Simulation summary

Au2TlRbI4 in No. 23 by DFT (PBEsol) (remark: doubtful) => average electron effective mass 0.78 m₀
SiSe in No. 36, isolated sheet, 3 monolayers by rVV10 => average electron effective mass 0.34 m₀